Calculations on PdCs4P2Se8 (P2_1/c) with r²SCAN + SOC yield a SOC-induced valence-band spin splitting of 0.00 meV, a linear spin-splitting coefficient for holes of 0.00 eV Å, a conduction-electron spin splitting of 0.00 meV and a conduction-band spin-splitting coefficient α of 0.00 eV Å.
With r²SCAN + SOC, we obtain for yttrium gallium garnet (Ga5Y3O12) a SOC-induced valence-band spin splitting of 0.00 meV, a linear spin-splitting coefficient for holes of 0.00 eV Å, a conduction-electron spin splitting of 0.00 meV and a conduction-band spin-splitting coefficient α of 0.00 eV Å.
Calculations on O3-NaCoO2 (R-3m) with r²SCAN + SOC yield a SOC-induced valence-band spin splitting of 0.00 meV, a linear spin-splitting coefficient for holes of 0.00 eV Å, a conduction-electron spin splitting of 0.00 meV and a conduction-band spin-splitting coefficient α of 0.00 eV Å.
Calculations on CsCl2F (P4/mmm) with r²SCAN + SOC yield a SOC-induced valence-band spin splitting of 0.00 meV, a linear spin-splitting coefficient for holes of 0.00 eV Å, a conduction-electron spin splitting of 0.00 meV and a conduction-band spin-splitting coefficient α of 0.00 eV Å.
With r²SCAN + SOC, we obtain for BiAc2Na3S6 (C2/m) a SOC-induced valence-band spin splitting of 0.00 meV, a linear spin-splitting coefficient for holes of 0.00 eV Å, a conduction-electron spin splitting of 0.00 meV and a conduction-band spin-splitting coefficient α of 0.00 eV Å.
With r²SCAN + SOC, we obtain for C4H4ClNOS (P21/c) a SOC-induced valence-band spin splitting of 0.00 meV, a linear spin-splitting coefficient for holes of 0.00 eV Å, a conduction-electron spin splitting of 0.00 meV and a conduction-band spin-splitting coefficient α of 0.00 eV Å.
Calculations on AlNaK2As2 (Ibam) with r²SCAN + SOC yield a SOC-induced valence-band spin splitting of 0.00 meV, a linear spin-splitting coefficient for holes of 0.00 eV Å, a conduction-electron spin splitting of 0.00 meV and a conduction-band spin-splitting coefficient α of 0.00 eV Å.
Calculations on CaGeWO6 (P-31c) with r²SCAN + SOC yield a SOC-induced valence-band spin splitting of 0.00 meV, a linear spin-splitting coefficient for holes of 0.00 eV Å, a conduction-electron spin splitting of 0.00 meV and a conduction-band spin-splitting coefficient α of 0.00 eV Å.
Calculations on ZnBa2TeO6 (R-3m) with r²SCAN + SOC yield a SOC-induced valence-band spin splitting of 0.00 meV, a linear spin-splitting coefficient for holes of 0.00 eV Å, a conduction-electron spin splitting of 0.00 meV and a conduction-band spin-splitting coefficient α of 0.00 eV Å.
Calculations on ZnHgNa2Br6 (R32) with r²SCAN + SOC yield a SOC-induced valence-band spin splitting of 15 meV, a linear spin-splitting coefficient for holes of 0.07 eV Å and a conduction-electron spin splitting of 0.00 meV.
With r²SCAN + SOC, we obtain for BiS2 (C2/m) a SOC-induced valence-band spin splitting of 0.00 meV, a linear spin-splitting coefficient for holes of 0.00 eV Å, a conduction-electron spin splitting of 0.00 meV and a conduction-band spin-splitting coefficient α of 0.00 eV Å.
With r²SCAN + SOC, we obtain for MgPa2O6 (Pnnm) a SOC-induced valence-band spin splitting of 0.00 meV, a linear spin-splitting coefficient for holes of 0.00 eV Å, a conduction-electron spin splitting of 0.00 meV and a conduction-band spin-splitting coefficient α of 0.00 eV Å.
With r²SCAN + SOC, we obtain for ZrGeTeSe3 (Cmc2_1) a SOC-induced valence-band spin splitting of 0.00 meV, a linear spin-splitting coefficient for holes of 0.06 eV Å and a conduction-electron spin splitting of 0.00 meV.
With r²SCAN + SOC, we obtain for PaCs2OBr5 (I4mm) a SOC-induced valence-band spin splitting of 0.00 meV, a linear spin-splitting coefficient for holes of 0.07 eV Å and a conduction-electron spin splitting of 13 meV.
Calculations on SnZnSr2S5 (Cmc2_1) with r²SCAN + SOC yield a SOC-induced valence-band spin splitting of 0.00 meV and a conduction-electron spin splitting of 0.00 meV.
Calculations on GaNaS3 (P2_1) with r²SCAN + SOC yield a SOC-induced valence-band spin splitting of 0.00 meV, a linear spin-splitting coefficient for holes of 0.09 eV Å and a conduction-electron spin splitting of 2 meV.
Calculations on Rb6Cl5F (C2/m) with r²SCAN + SOC yield a SOC-induced valence-band spin splitting of 0.00 meV, a linear spin-splitting coefficient for holes of 0.00 eV Å, a conduction-electron spin splitting of 0.00 meV and a conduction-band spin-splitting coefficient α of 0.00 eV Å.
With r²SCAN + SOC, we obtain for Sr2SnSeS3 (Ama2) a SOC-induced valence-band spin splitting of 0.00 meV and a conduction-electron spin splitting of 0.00 meV.
Calculations on CdKGeP2 (P-1) with r²SCAN + SOC yield a SOC-induced valence-band spin splitting of 0.00 meV, a linear spin-splitting coefficient for holes of 0.00 eV Å, a conduction-electron spin splitting of 0.00 meV and a conduction-band spin-splitting coefficient α of 0.00 eV Å.
With r²SCAN + SOC, we obtain for NbOI2Cl (C2) a SOC-induced valence-band spin splitting of 58 meV, a linear spin-splitting coefficient for holes of 0.38 eV Å, a conduction-electron spin splitting of 28 meV and a conduction-band spin-splitting coefficient α of 0.10 eV Å.
With r²SCAN + SOC, we obtain for C10H13Br2N (Fdd2) a SOC-induced valence-band spin splitting of 0.00 meV and a conduction-electron spin splitting of 3 meV.
Calculations on K3RbCs4F8 (R-3m) with r²SCAN + SOC yield a SOC-induced valence-band spin splitting of 0.00 meV, a linear spin-splitting coefficient for holes of 0.00 eV Å, a conduction-electron spin splitting of 0.00 meV and a conduction-band spin-splitting coefficient α of 0.00 eV Å.
With r²SCAN + SOC, we obtain for V2O11Se2 (C2/c) a SOC-induced valence-band spin splitting of 0.00 meV, a linear spin-splitting coefficient for holes of 0.00 eV Å, a conduction-electron spin splitting of 0.00 meV and a conduction-band spin-splitting coefficient α of 0.00 eV Å.
With r²SCAN + SOC, we obtain for NbO2F (Ima2) a SOC-induced valence-band spin splitting of 0.00 meV, a conduction-electron spin splitting of 0.00 meV and a conduction-band spin-splitting coefficient α of 0.15 eV Å.